Calculated properties

When Cu on Ta's site in amorphous Ta50Si20N30 (mean over sites) is calculated with r2SCAN (remark: not checked against measurements; a learned potential made the glass; some hops end in hardly any well; only 1 site gave a value; sites were chosen for an easy hop of the host's atom), the vacancy-mechanism activation energy referenced to Ta self-diffusion, ΔEm − Eb with Eb positive for attraction is -0.89 eV.
We ran RPBE on r²SCAN geometries on Sb at an Ta site in a-Ta4N5 (mean over sites) (remark: not checked against measurements; a learned potential made the glass; some hops differ from the host atom's; other atoms move most in some hops; some hops don't start from their lowest state; sites were chosen for an easy hop of the host's atom) and found that its vacancy-mechanism activation energy referenced to Ta self-diffusion, ΔEm − Eb with Eb positive for attraction is -0.43 eV.
When Pt on Ta's site in amorphous Ir45Ta55 (mean over sites) is calculated with PBEsol on r²SCAN geometries (remark: the same calculation in r2SCAN missed its lab check; a learned potential made the glass; only 2 sites gave a value; sites were chosen for an easy hop of the host's atom), the vacancy-mechanism activation energy referenced to Ta self-diffusion, ΔEm − Eb with Eb positive for attraction is 0.43 eV.